We ran Ziman's formula (on r²SCAN's electron-phonon coupling, with PBEsol's spin-orbit correction) on Pd2CuSn4 (R-3m) (spin-orbit: if heavy) and found that its phonon-limited TCR at 300 K (r2SCAN, including any SOC correction) is 0.345 % per K.
When WB2 (tungsten diboride) (#166) (spin-orbit: if heavy) is calculated with Ziman's formula (on r²SCAN's electron-phonon coupling, with PBEsol's spin-orbit correction), the phonon-limited TCR at 300 K (r2SCAN, including any SOC correction) is 0.501 % per K.